Computed values

1. Ga3AsSb2 (I-4m2, #119), (100) facet, 10.6 Å thick film: DFT-PBEsol specific surface energy 0.59 J m-2
2. TiTaAl2 (Pmmm, #47), (110) facet, 9.3 Å thick film: DFT-r2SCAN (remark: doubtful: it includes the strain energy of another functional's geometry) specific surface energy 1.96 J m-2
3. tetragonal strontium hafnate (I4/mcm, #140), (100) facet, 5.8 Å thick film: DFT-PBE specific surface energy 1.03 J m-2
4. Sc3Al2N5 (C2/m), (100) surface, 13.9 Å film: PET-MAD-S 1.6 (machine-learned potential) specific surface energy 2.13 J m-2
5. α-quartz silicon dioxide, (0001) facet, 7.4 Å thick film: PBE+D3(BJ) (remark: doubtful: it includes the strain energy of another functional's geometry) specific surface energy 2.24 J m-2 [lab value: SiO2 (quartz, P3121): mean surface energy = 0.78 J/m² (powder)]
6. MgZnSe2 (R3m, #160), (11-20) facet, 16.6 Å thick film: DFT-PBEsol (remark: doubtful: it includes the strain energy of another functional's geometry) specific surface energy 0.43 J m-2
7. Sc4InN5 (Immm), (010) surface, 4.5 Å film: DFT (LDA) (remark: doubtful: it includes the strain energy of another functional's geometry) specific surface energy 1.39 J m-2
8. HFeSe2 (Pnma), (100) surface, 11.9 Å film: DFT-PBE (remark: doubtful: it includes the strain energy of another functional's geometry) specific surface energy 0.36 J m-2